Compound	Symmetry	System	Functional	Remark	Substitution energy [eV]
trigonal TiSnS$_{2}$Se$_{2}$	P3m1	gallium atom occupying a tin lattice site, on 1 of 4 sublattice sites	optB88-vdW	doubtful: it includes the strain energy of another functional's geometry	-0.05
tetragonal Li$_{2}$PbGeS$_{4}$	I$\bar{4}$2m	aluminum atom occupying a germanium lattice site, on 1 of 4 sublattice sites	LDA	doubtful: it includes the strain energy of another functional's geometry	-0.70
triclinic Ge$_{3}$Sc$_{2}$Se$_{3}$Te$_{3}$	P$\bar{1}$	sulfur atom occupying a selenium lattice site (6-fold site), on 1 of 9 sublattice sites	PBEsol	-	-0.07
orthorhombic Mg$_{2}$ZrO$_{4}$ (magnesium zirconium oxide)	Imma	titanium atom occupying a zirconium lattice site, on 1 of 4 sublattice sites	PBEsol	-	0.67
orthorhombic HfTi$_{3}$O$_{8}$ (hafnium titanium oxide)	C222	nitrogen atom occupying an oxygen lattice site (site 1 of 3), on 1 of 24 sublattice sites	MACE-MPA-0+D3(BJ) (machine-learned potential)	-	4.07
tetragonal AuAgSb (gold silver antimonide)	P4/nmm	zinc atom occupying a silver lattice site, on 1 of 8 sublattice sites	PBEsol	-	-0.10
In5AlAs2Sb4	P3m1	Si substituting for Sb (site 3 of 4), 1 in 16	PET-MAD-S 1.6 (machine-learned potential)	-	0.94
trigonal Sn$_{2}$S$_{3}$Te	P3m1	bismuth atom occupying a tellurium lattice site, on 1 of 4 sublattice sites	PBE+D3(BJ)	-	-0.11
Ag	-	palladium substitutional, on 1 of 27 sublattice sites	SevenNet-0 (machine-learned potential)	-	-0.22
orthorhombic BaHgGeSe$_{4}$	Ama2	silicon atom occupying a germanium lattice site, on 1 of 4 sublattice sites	PBE+D3(BJ)	doubtful: it includes the strain energy of another functional's geometry	-0.62
rhombohedral CoNiGe$_{2}$Si$_{2}$	R3m	aluminum atom occupying a cobalt lattice site, on 1 of 4 sublattice sites	SevenNet-0 (machine-learned potential)	-	1.70
monoclinic Zn$_{2}$Al$_{5}$ intermetallic	C2/m	gallium atom occupying a zinc lattice site, on 1 of 10 sublattice sites	PBE	-	0.05
tetragonal HfZrSi$_{2}$O$_{8}$	I$\bar{4}$m2	antimony atom occupying a silicon lattice site (site 1 of 2), on 1 of 6 sublattice sites	MACE-MPA-0 (machine-learned potential)	-	6.38
ScNbIr6B	F-43m	Sn substituting for Nb, 1 in 4	PBE	-	1.44
RuO2	P42/mnm	Ir substituting for Ru, 1 in 8	LDA	doubtful: it includes the strain energy of another functional's geometry	0.60
orthorhombic Si$_{3}$C	Imm2	boron atom occupying a silicon lattice site (site 3 of 3), on 1 of 24 sublattice sites	revPBE	doubtful: it includes the strain energy of another functional's geometry	0.74